At the PBEsol on HSE06 geometries level, N on the O site in rutile SnO2 (charge +3, spin 1, about C1 symmetry, nucleus: Sn with 5 O at 1.97 to 2.07 Å, 2.56 Å from the atom with the most spin) (remark: this charge is never the stable one; the isotropic part lacks core polarization) shows a ¹¹⁹Sn isotropic hyperfine parameter of 7.16 MHz and an anisotropic part (A∥ − a)/2 of the ¹¹⁹Sn hyperfine interaction of -7.04 MHz.